Within rev-vdW-DF2, a layer of Rh adatoms on the Rh(100) surface (in-plane cell area 1.16 nm²) (remark: not checked against measurements; at best metastable in rev-vdW-DF2; lies above a mixture of thinner and denser layers in rev-vdW-DF2) is found to have an average formation energy per adsorbate at a coverage of 15.5 nm⁻², relative to bulk Rh of 0.16 eV.
F adatoms on Al/Cu-terminated η2-CuAl(001), axes b < c < a (in-plane cell area 1.23 nm²) was studied in rev-vdW-DF2 (remark: not checked against measurements; the surface itself rearranges), where its mean formation energy per adsorbate at 6.5 per nm², against F2(g) equals -4.41 eV.
an adlayer of dmap on Al-terminated NiAl(100) (1.49 nm² cell, dmap: 1-dimethylamino-2-propoxide) was studied in r2SCAN+rVV10//rev-vdW-DF2 (remark: not checked against measurements), where its average formation energy per adsorbate at a coverage of 4.7 nm⁻², relative to gas-phase CH4, H2O, NH3 and H2 equals 3.38 eV.
NH2* on Al/Cu-terminated θ-CuAl2(101) (in-plane cell area 1.41 nm²) was studied in rev-vdW-DF2 (remark: not checked against measurements; the surface itself rearranges), where its adsorbate formation energy averaged over the layer, 2.8 nm⁻², with chemical potentials set by NH3(g) and H2(g) equals -0.88 eV, its adsorbate formation energy averaged over the layer, 4.3 nm⁻², with chemical potentials set by NH3(g) and H2(g) equals -0.88 eV, its adsorbate formation energy averaged over the layer, 5.7 nm⁻², with chemical potentials set by NH3(g) and H2(g) equals -0.81 eV, its adsorbate formation energy averaged over the layer, 8.5 nm⁻², with chemical potentials set by NH3(g) and H2(g) equals -0.69 eV and its adsorbate formation energy averaged over the layer, 9.9 nm⁻², with chemical potentials set by NH3(g) and H2(g) equals -0.65 eV.
an adlayer of iPr-amd on Al-terminated Ni2Al3(10-11) (1.93 nm² cell, iPr-amd: N,N'-diisopropylacetamidinate) was studied in rev-vdW-DF2 (remark: not checked against measurements), where its coverage-dependent average formation energy per adsorbate, θ = 0.5 nm⁻², relative to CH4, NH3 and H2 in the gas phase equals 4.22 eV, its coverage-dependent average formation energy per adsorbate, θ = 1.0 nm⁻², relative to CH4, NH3 and H2 in the gas phase equals 4.24 eV, its coverage-dependent average formation energy per adsorbate, θ = 1.6 nm⁻², relative to CH4, NH3 and H2 in the gas phase equals 4.38 eV and its coverage-dependent average formation energy per adsorbate, θ = 2.1 nm⁻², relative to CH4, NH3 and H2 in the gas phase equals 4.55 eV.
an adlayer of RuCp on Al/Ru-terminated RuAl(110) (in-plane cell area 1.01 nm²) was studied in rev-vdW-DF2 (remark: not checked against measurements), where its average formation energy per adsorbate with respect to solid Ru, CH4 gas and H2 gas, 1.0 adsorbates/nm² equals 4.90 eV, its average formation energy per adsorbate with respect to solid Ru, CH4 gas and H2 gas, 2.0 adsorbates/nm² equals 4.95 eV, its average formation energy per adsorbate with respect to solid Ru, CH4 gas and H2 gas, 3.0 adsorbates/nm² equals 5.06 eV and its average formation energy per adsorbate with respect to solid Ru, CH4 gas and H2 gas, 3.9 adsorbates/nm² equals 5.07 eV.
Within r2SCAN+rVV10//rev-vdW-DF2, adsorbed carbon atoms on the Al-terminated D0₂₃-ZrAl3(110) surface (in-plane cell area 1.47 nm²) (remark: not checked against measurements; the surface itself rearranges; at best metastable in rev-vdW-DF2) is found to have an adsorbate formation energy averaged over the layer, 10.2 nm⁻², with chemical potentials set by CH4(g) and H2(g) of 1.99 eV.
an adlayer of Cp on Mo/Si-terminated tetragonal MoSi2(110) (in-plane cell area 1.61 nm²) was studied in optB88-vdW//rev-vdW-DF2 (remark: not checked against measurements), where its adsorbate formation energy averaged over the layer, 0.6 nm⁻², with chemical potentials set by CH4(g) and H2(g) equals 4.89 eV, its adsorbate formation energy averaged over the layer, 1.2 nm⁻², with chemical potentials set by CH4(g) and H2(g) equals 4.90 eV, its adsorbate formation energy averaged over the layer, 1.9 nm⁻², with chemical potentials set by CH4(g) and H2(g) equals 5.00 eV, its adsorbate formation energy averaged over the layer, 2.5 nm⁻², with chemical potentials set by CH4(g) and H2(g) equals 5.02 eV, its adsorbate formation energy averaged over the layer, 3.1 nm⁻², with chemical potentials set by CH4(g) and H2(g) equals 5.17 eV and its adsorbate formation energy averaged over the layer, 3.7 nm⁻², with chemical potentials set by CH4(g) and H2(g) equals 5.36 eV.
Within rev-vdW-DF2, CH3O(ads) on Ir(100) (in-plane cell area 1.19 nm²) is found to have a coverage-dependent average formation energy per adsorbate, θ = 0.8 nm⁻², relative to CH4, H2O and H2 in the gas phase of 0.59 eV, a coverage-dependent average formation energy per adsorbate, θ = 2.5 nm⁻², relative to CH4, H2O and H2 in the gas phase of 0.59 eV, a coverage-dependent average formation energy per adsorbate, θ = 4.2 nm⁻², relative to CH4, H2O and H2 in the gas phase of 0.64 eV, a coverage-dependent average formation energy per adsorbate, θ = 5.0 nm⁻², relative to CH4, H2O and H2 in the gas phase of 0.66 eV, a coverage-dependent average formation energy per adsorbate, θ = 6.7 nm⁻², relative to CH4, H2O and H2 in the gas phase of 0.69 eV and a coverage-dependent average formation energy per adsorbate, θ = 7.6 nm⁻², relative to CH4, H2O and H2 in the gas phase of 0.82 eV.